Relaxed structures from a DFT study of CaO (Fm-3m); in tension along [111]

They can include metastable forms, forms that only their symmetry keeps from distorting, and reference structures, such as a clean host or a free molecule. Many lattices were held, and may come from another functional.

The crystal (CaO), relaxed in r2SCAN with its tensile strain held at 1% and its other strains free:
{"group": "R-3m", "cell": {"a": 3.381, "c": 8.382}, "sites": [["Ca", "3a", 0, 0, 0], ["O", "3b", 0, 0, 0.5]]}

The crystal (CaO), relaxed in r2SCAN with its tensile strain held at 2.5% and its other strains free:
{"group": "R-3m", "cell": {"a": 3.371, "c": 8.507}, "sites": [["Ca", "3a", 0, 0, 0], ["O", "3b", 0, 0, 0.5]]}

The crystal (CaO), relaxed in r2SCAN with its tensile strain held at 5% and its other strains free:
{"group": "R-3m", "cell": {"a": 3.356, "c": 8.714}, "sites": [["Ca", "3a", 0, 0, 0], ["O", "3b", 0, 0, 0.5]]}

The crystal (CaO), relaxed in r2SCAN with its tensile strain held at 7.5% and its other strains free:
{"group": "R-3m", "cell": {"a": 3.344, "c": 8.922}, "sites": [["Ca", "3a", 0, 0, 0], ["O", "3b", 0, 0, 0.5]]}

The crystal (CaO), relaxed in r2SCAN with its tensile strain held at 10% and its other strains free:
{"group": "R-3m", "cell": {"a": 3.336, "c": 9.129}, "sites": [["Ca", "3a", 0, 0, 0], ["O", "3b", 0, 0, 0.5]]}

The crystal (CaO), relaxed in r2SCAN with its tensile strain held at 12.5% and its other strains free:
{"group": "R-3m", "cell": {"a": 3.33, "c": 9.337}, "sites": [["Ca", "3a", 0, 0, 0], ["O", "3b", 0, 0, 0.5]]}

The crystal (CaO), relaxed in r2SCAN with its tensile strain held at 15% and its other strains free:
{"group": "R-3m", "cell": {"a": 3.327, "c": 9.544}, "sites": [["Ca", "3a", 0, 0, 0], ["O", "3b", 0, 0, 0.5]]}

The crystal (CaO), relaxed in r2SCAN with its tensile strain held at 17.5% and its other strains free:
{"group": "R-3m", "cell": {"a": 3.323, "c": 9.752}, "sites": [["Ca", "3a", 0, 0, 0], ["O", "3b", 0, 0, 0.5]]}

The crystal (CaO), relaxed in r2SCAN with its tensile strain held at 20% and its other strains free:
{"group": "R-3m", "cell": {"a": 3.325, "c": 9.959}, "sites": [["Ca", "3a", 0, 0, 0], ["O", "3b", 0, 0, 0.5]]}

The crystal (CaO), relaxed in r2SCAN with its tensile strain held at 22.5% and its other strains free:
{"group": "R-3m", "cell": {"a": 3.33, "c": 10.167}, "sites": [["Ca", "3a", 0, 0, 0], ["O", "3b", 0, 0, 0.5]]}

The crystal (CaO), relaxed in r2SCAN with its tensile strain held at 25% and its other strains free:
{"group": "R-3m", "cell": {"a": 3.338, "c": 10.374}, "sites": [["Ca", "3a", 0, 0, 0], ["O", "3b", 0, 0, 0.5]]}

The crystal (CaO), relaxed in r2SCAN with its tensile strain held at 27.5% and its other strains free:
{"group": "R-3m", "cell": {"a": 3.35, "c": 10.582}, "sites": [["Ca", "3a", 0, 0, 0], ["O", "3b", 0, 0, 0.5]]}

The crystal (CaO), relaxed in r2SCAN with its tensile strain held at 30% and its other strains free:
{"group": "R-3m", "cell": {"a": 3.363, "c": 10.789}, "sites": [["Ca", "3a", 0, 0, 0], ["O", "3b", 0, 0, 0.5]]}

The crystal (CaO), relaxed in r2SCAN with its tensile strain held at 32.5% and its other strains free:
{"group": "R-3m", "cell": {"a": 3.376, "c": 10.997}, "sites": [["Ca", "3a", 0, 0, 0], ["O", "3b", 0, 0, 0.5]]}

The crystal (CaO), relaxed in r2SCAN with its tensile strain held at 35% and its other strains free:
{"group": "R-3m", "cell": {"a": 3.391, "c": 11.204}, "sites": [["Ca", "3a", 0, 0, 0], ["O", "3b", 0, 0, 0.5]]}

The crystal (CaO), relaxed in r2SCAN with its tensile strain held at 37.5% and its other strains free:
{"group": "R-3m", "cell": {"a": 3.408, "c": 11.412}, "sites": [["Ca", "3a", 0, 0, 0], ["O", "3b", 0, 0, 0.5]]}

The crystal (CaO), relaxed in r2SCAN with its tensile strain held at 40% and its other strains free:
{"group": "R-3m", "cell": {"a": 3.426, "c": 11.619}, "sites": [["Ca", "3a", 0, 0, 0], ["O", "3b", 0, 0, 0.5]]}

The crystal (CaO), relaxed in r2SCAN with its tensile strain held at 45% and its other strains free:
{"group": "R-3m", "cell": {"a": 3.467, "c": 12.034}, "sites": [["Ca", "3a", 0, 0, 0], ["O", "3b", 0, 0, 0.5]]}

The crystal (CaO), relaxed in r2SCAN with its tensile strain held at 47.5% and its other strains free:
{"group": "R-3m", "cell": {"a": 3.488, "c": 12.242}, "sites": [["Ca", "3a", 0, 0, 0], ["O", "3b", 0, 0, 0.5]]}

The crystal (CaO), relaxed in r2SCAN with its tensile strain held at 50% and its other strains free:
{"group": "R-3m", "cell": {"a": 3.51, "c": 12.449}, "sites": [["Ca", "3a", 0, 0, 0], ["O", "3b", 0, 0, 0.5]]}

The crystal (CaO), relaxed in r2SCAN with its tensile strain held at 42.5% and its other strains free:
{"group": "R-3m", "cell": {"a": 3.445, "c": 11.827}, "sites": [["Ca", "3a", 0, 0, 0], ["O", "3b", 0, 0, 0.5]]}

The crystal (CaO), relaxed in PBEsol with its tensile strain held at 1% and its other strains free:
{"group": "R-3m", "cell": {"a": 3.361, "c": 8.334}, "sites": [["Ca", "3a", 0, 0, 0], ["O", "3b", 0, 0, 0.5]]}

The crystal (CaO), relaxed in PBEsol with its tensile strain held at 2.5% and its other strains free:
{"group": "R-3m", "cell": {"a": 3.351, "c": 8.458}, "sites": [["Ca", "3a", 0, 0, 0], ["O", "3b", 0, 0, 0.5]]}

The crystal (CaO), relaxed in PBEsol with its tensile strain held at 5% and its other strains free:
{"group": "R-3m", "cell": {"a": 3.336, "c": 8.664}, "sites": [["Ca", "3a", 0, 0, 0], ["O", "3b", 0, 0, 0.5]]}

The crystal (CaO), relaxed in PBEsol with its tensile strain held at 7.5% and its other strains free:
{"group": "R-3m", "cell": {"a": 3.324, "c": 8.871}, "sites": [["Ca", "3a", 0, 0, 0], ["O", "3b", 0, 0, 0.5]]}

The crystal (CaO), relaxed in PBEsol with its tensile strain held at 10% and its other strains free:
{"group": "R-3m", "cell": {"a": 3.315, "c": 9.077}, "sites": [["Ca", "3a", 0, 0, 0], ["O", "3b", 0, 0, 0.5]]}

The crystal (CaO), relaxed in PBEsol with its tensile strain held at 12.5% and its other strains free:
{"group": "R-3m", "cell": {"a": 3.309, "c": 9.283}, "sites": [["Ca", "3a", 0, 0, 0], ["O", "3b", 0, 0, 0.5]]}

The crystal (CaO), relaxed in PBEsol with its tensile strain held at 15% and its other strains free:
{"group": "R-3m", "cell": {"a": 3.306, "c": 9.49}, "sites": [["Ca", "3a", 0, 0, 0], ["O", "3b", 0, 0, 0.5]]}

The crystal (CaO), relaxed in PBEsol with its tensile strain held at 17.5% and its other strains free:
{"group": "R-3m", "cell": {"a": 3.302, "c": 9.696}, "sites": [["Ca", "3a", 0, 0, 0], ["O", "3b", 0, 0, 0.5]]}

The crystal (CaO), relaxed in PBEsol with its tensile strain held at 20% and its other strains free:
{"group": "R-3m", "cell": {"a": 3.304, "c": 9.902}, "sites": [["Ca", "3a", 0, 0, 0], ["O", "3b", 0, 0, 0.5]]}

The crystal (CaO), relaxed in PBEsol with its tensile strain held at 22.5% and its other strains free:
{"group": "R-3m", "cell": {"a": 3.308, "c": 10.109}, "sites": [["Ca", "3a", 0, 0, 0], ["O", "3b", 0, 0, 0.5]]}

The crystal (CaO), relaxed in PBEsol with its tensile strain held at 25% and its other strains free:
{"group": "R-3m", "cell": {"a": 3.316, "c": 10.315}, "sites": [["Ca", "3a", 0, 0, 0], ["O", "3b", 0, 0, 0.5]]}

The crystal (CaO), relaxed in PBEsol with its tensile strain held at 27.5% and its other strains free:
{"group": "R-3m", "cell": {"a": 3.327, "c": 10.521}, "sites": [["Ca", "3a", 0, 0, 0], ["O", "3b", 0, 0, 0.5]]}

The crystal (CaO), relaxed in PBEsol with its tensile strain held at 30% and its other strains free:
{"group": "R-3m", "cell": {"a": 3.34, "c": 10.727}, "sites": [["Ca", "3a", 0, 0, 0], ["O", "3b", 0, 0, 0.5]]}

The crystal (CaO), relaxed in PBEsol with its tensile strain held at 32.5% and its other strains free:
{"group": "R-3m", "cell": {"a": 3.353, "c": 10.934}, "sites": [["Ca", "3a", 0, 0, 0], ["O", "3b", 0, 0, 0.5]]}

The crystal (CaO), relaxed in PBEsol with its tensile strain held at 35% and its other strains free:
{"group": "R-3m", "cell": {"a": 3.367, "c": 11.14}, "sites": [["Ca", "3a", 0, 0, 0], ["O", "3b", 0, 0, 0.5]]}

The crystal (CaO), relaxed in PBEsol with its tensile strain held at 37.5% and its other strains free:
{"group": "R-3m", "cell": {"a": 3.383, "c": 11.346}, "sites": [["Ca", "3a", 0, 0, 0], ["O", "3b", 0, 0, 0.5]]}

The crystal (CaO), relaxed in PBEsol with its tensile strain held at 40% and its other strains free:
{"group": "R-3m", "cell": {"a": 3.402, "c": 11.553}, "sites": [["Ca", "3a", 0, 0, 0], ["O", "3b", 0, 0, 0.5]]}

The crystal (CaO), relaxed in PBEsol with its tensile strain held at 45% and its other strains free:
{"group": "R-3m", "cell": {"a": 3.44, "c": 11.965}, "sites": [["Ca", "3a", 0, 0, 0], ["O", "3b", 0, 0, 0.5]]}

The crystal (CaO), relaxed in PBEsol with its tensile strain held at 47.5% and its other strains free:
{"group": "R-3m", "cell": {"a": 3.458, "c": 12.171}, "sites": [["Ca", "3a", 0, 0, 0], ["O", "3b", 0, 0, 0.5]]}

The crystal (CaO), relaxed in PBEsol with its tensile strain held at 50% and its other strains free:
{"group": "R-3m", "cell": {"a": 3.479, "c": 12.378}, "sites": [["Ca", "3a", 0, 0, 0], ["O", "3b", 0, 0, 0.5]]}

The crystal (CaO), relaxed in PBEsol with its tensile strain held at 42.5% and its other strains free:
{"group": "R-3m", "cell": {"a": 3.42, "c": 11.759}, "sites": [["Ca", "3a", 0, 0, 0], ["O", "3b", 0, 0, 0.5]]}

The crystal (CaO), relaxed in RPBE with its tensile strain held at 1% and its other strains free:
{"group": "R-3m", "cell": {"a": 3.449, "c": 8.547}, "sites": [["Ca", "3a", 0, 0, 0], ["O", "3b", 0, 0, 0.5]]}

The crystal (CaO), relaxed in RPBE with its tensile strain held at 2.5% and its other strains free:
{"group": "R-3m", "cell": {"a": 3.44, "c": 8.674}, "sites": [["Ca", "3a", 0, 0, 0], ["O", "3b", 0, 0, 0.5]]}

The crystal (CaO), relaxed in RPBE with its tensile strain held at 5% and its other strains free:
{"group": "R-3m", "cell": {"a": 3.428, "c": 8.886}, "sites": [["Ca", "3a", 0, 0, 0], ["O", "3b", 0, 0, 0.5]]}

The crystal (CaO), relaxed in RPBE with its tensile strain held at 7.5% and its other strains free:
{"group": "R-3m", "cell": {"a": 3.42, "c": 9.097}, "sites": [["Ca", "3a", 0, 0, 0], ["O", "3b", 0, 0, 0.5]]}

The crystal (CaO), relaxed in RPBE with its tensile strain held at 10% and its other strains free:
{"group": "R-3m", "cell": {"a": 3.414, "c": 9.309}, "sites": [["Ca", "3a", 0, 0, 0], ["O", "3b", 0, 0, 0.5]]}

The crystal (CaO), relaxed in RPBE with its tensile strain held at 12.5% and its other strains free:
{"group": "R-3m", "cell": {"a": 3.411, "c": 9.52}, "sites": [["Ca", "3a", 0, 0, 0], ["O", "3b", 0, 0, 0.5]]}

The crystal (CaO), relaxed in RPBE with its tensile strain held at 15% and its other strains free:
{"group": "R-3m", "cell": {"a": 3.408, "c": 9.732}, "sites": [["Ca", "3a", 0, 0, 0], ["O", "3b", 0, 0, 0.5]]}

The crystal (CaO), relaxed in RPBE with its tensile strain held at 17.5% and its other strains free:
{"group": "R-3m", "cell": {"a": 3.411, "c": 9.944}, "sites": [["Ca", "3a", 0, 0, 0], ["O", "3b", 0, 0, 0.5]]}

The crystal (CaO), relaxed in RPBE with its tensile strain held at 20% and its other strains free:
{"group": "R-3m", "cell": {"a": 3.416, "c": 10.155}, "sites": [["Ca", "3a", 0, 0, 0], ["O", "3b", 0, 0, 0.5]]}

The crystal (CaO), relaxed in RPBE with its tensile strain held at 22.5% and its other strains free:
{"group": "R-3m", "cell": {"a": 3.427, "c": 10.367}, "sites": [["Ca", "3a", 0, 0, 0], ["O", "3b", 0, 0, 0.5]]}

The crystal (CaO), relaxed in RPBE with its tensile strain held at 25% and its other strains free:
{"group": "R-3m", "cell": {"a": 3.438, "c": 10.578}, "sites": [["Ca", "3a", 0, 0, 0], ["O", "3b", 0, 0, 0.5]]}

The crystal (CaO), relaxed in RPBE with its tensile strain held at 27.5% and its other strains free:
{"group": "R-3m", "cell": {"a": 3.45, "c": 10.79}, "sites": [["Ca", "3a", 0, 0, 0], ["O", "3b", 0, 0, 0.5]]}

The crystal (CaO), relaxed in RPBE with its tensile strain held at 30% and its other strains free:
{"group": "R-3m", "cell": {"a": 3.464, "c": 11.001}, "sites": [["Ca", "3a", 0, 0, 0], ["O", "3b", 0, 0, 0.5]]}

The crystal (CaO), relaxed in RPBE with its tensile strain held at 32.5% and its other strains free:
{"group": "R-3m", "cell": {"a": 3.48, "c": 11.213}, "sites": [["Ca", "3a", 0, 0, 0], ["O", "3b", 0, 0, 0.5]]}

The crystal (CaO), relaxed in RPBE with its tensile strain held at 35% and its other strains free:
{"group": "R-3m", "cell": {"a": 3.497, "c": 11.425}, "sites": [["Ca", "3a", 0, 0, 0], ["O", "3b", 0, 0, 0.5]]}

The crystal (CaO), relaxed in RPBE with its tensile strain held at 37.5% and its other strains free:
{"group": "R-3m", "cell": {"a": 3.516, "c": 11.636}, "sites": [["Ca", "3a", 0, 0, 0], ["O", "3b", 0, 0, 0.5]]}

The crystal (CaO), relaxed in RPBE with its tensile strain held at 42.5% and its other strains free:
{"group": "R-3m", "cell": {"a": 3.557, "c": 12.059}, "sites": [["Ca", "3a", 0, 0, 0], ["O", "3b", 0, 0, 0.5]]}

The crystal (CaO), relaxed in RPBE with its tensile strain held at 45% and its other strains free:
{"group": "R-3m", "cell": {"a": 3.577, "c": 12.271}, "sites": [["Ca", "3a", 0, 0, 0], ["O", "3b", 0, 0, 0.5]]}

The crystal (CaO), relaxed in RPBE with its tensile strain held at 47.5% and its other strains free:
{"group": "R-3m", "cell": {"a": 3.597, "c": 12.482}, "sites": [["Ca", "3a", 0, 0, 0], ["O", "3b", 0, 0, 0.5]]}

The crystal (CaO), relaxed in RPBE with its tensile strain held at 50% and its other strains free:
{"group": "R-3m", "cell": {"a": 3.62, "c": 12.694}, "sites": [["Ca", "3a", 0, 0, 0], ["O", "3b", 0, 0, 0.5]]}

The crystal (CaO), relaxed in RPBE with its tensile strain held at 40% and its other strains free:
{"group": "R-3m", "cell": {"a": 3.535, "c": 11.848}, "sites": [["Ca", "3a", 0, 0, 0], ["O", "3b", 0, 0, 0.5]]}
